Computed values

[r2SCAN+rVV10] initially unmodified, bare monoclinic HfO2(-111) in which 6.9 O per square nanometre have each given way to 2 F, surface area of 1.31 nm² per cell (remark: from a provisional projection): average F–Hf ICOHP of added F bonded to 2 Hf = -4.13 eV, mean fluorine–hafnium bond order (ICOBI) for added fluorine bound to 2 Hf = 0.42